Formula; Space group; System; Method; Remark; Result
cubic perovskite SrFeO3; Pm-3m; +1.5% biaxial strain in the (110) plane; DFT-PBEsol; -; frequency of the lowest Γ-point optical mode (negative values denote imaginary frequencies) 146.1 cm⁻¹
RbScO2; P63/mmc; -; DFT-HSE06; without LO-TO splitting; highest phonon wavenumber at q = 0 (without LO–TO splitting) 611 cm⁻¹
Ga2Al2As3Sb; Cmm2; -; PET-OMAD-S (machine-learned potential); -; average volume per atom 24.3 Å3/atom
Mg₂Cd₃STe₄; R3m; -; AM05; doubtful: it includes the strain energy of another functional's geometry; formation energy per atom -0.61 eV per atom
Ag₂Rh₅; I4/mmm; -; PET-OMat-S (machine-learned potential); -; average volume per atom 15.1 Å3/atom
Ba₂N₂Cl; C2/c; -; DFT-r2SCAN; -; "DOS within ~0.4 eV of EF 0.403 states/eV per atom; largest normal-mode wavenumber at the simulation cell's Brillouin-zone center 1293 cm⁻¹"
copper germanium telluride; Imm2; -0.75% [001] uniaxial strain; DFT-PBEsol; -; "DOS within ~0.2 eV of EF 0.180 states/eV per atom; total energy per atom referenced to zero strain 0.186 meV/atom; σ (uniaxial, tension positive) -0.278 GPa"
RbPbSbBr₄Cl₂; C2; -; vdW-DF3-opt1; -; average volume per atom 36.5 Å3/atom
Co₂NiAl; P4/mmm; -3% [110] uniaxial strain; DFT-HSE06; -; magnetic moment per atom 0.84 μB/atom
RbNaCdF6; P312; -; PET-MAD-S 1.6 (machine-learned potential); -; "modulus of rigidity (Hill average) 8.44 GPa; Hill-averaged Young's modulus 22.39 GPa; second-order elastic constant C11 33.26 GPa; second-order elastic constant C12 20.78 GPa; second-order elastic constant C13 14.67 GPa; second-order elastic constant C33 29.49 GPa"
CaAg₃Ga₂; Cmmm; -; DFT-r2SCAN; -; DOS within ~0.4 eV of EF 0.335 states/eV per atom
NaSr₂SbO; P4/mmm; -; ωB97X; -; average volume per atom 25.1 Å3/atom